First-principles data

a-InZnO (In:Zn = 1:3), O atom (bonded to 1 In and 3 Zn; 3.65 Å from the defect) at an O vacancy (charge +2; the missing O was bonded to 1 In and 3 Zn; nearest metals Zn at 2.1 Å, Zn at 2.1 Å, In at 2.5 Å, Zn at 2.8 Å and In at 3.3 Å) / LAK on r2SCAN geometries (remark: such values missed their lab check; a learned potential made the glass) / ¹⁷O quadrupolar coupling constant C_Q -2.41 MHz
non-crystalline In–Ga–Zn oxide with [In]:[Ga]:[Zn] = 1:3:2, O atom (neighbours Ga at 1.86 Å (which has 4 O), Ga at 1.90 Å (4 O), Zn at 2.08 Å (5 O); 2.82 Å from the defect) at an O vacancy holding one H (charge +1; as H on metal; the missing O was bonded to 2 Ga and 1 Zn; nearest metals Ga at 1.8 Å, Zn at 2.0 Å, Ga at 2.8 Å, Zn at 3.3 Å and Ga at 3.5 Å) / HSE06 on r2SCAN geometries (remark: such values missed their lab check; a learned potential made the glass; includes a lasting rearrangement of the glass) / ¹⁷O quadrupolar coupling constant C_Q 6.12 MHz / asymmetry ηQ of the quadrupole coupling tensor 0.39